## BeZnGe2As4 (space group Pc)
py-sc-fermi, on r2SCAN's energies with HSE06's band edges results
remark: or more
log₁₀(NA/cm⁻³) for all dissolved acceptor atoms: 20.8

## BeZnSn2As4 (space group I-4), put: In, on: Sn, density: saturated, kelvin: 300, level: hse06-edges
py-sc-fermi, on r2SCAN's energies with HSE06's band edges results
remark: or more
log₁₀(NA/cm⁻³) for all dissolved acceptor atoms: 20.7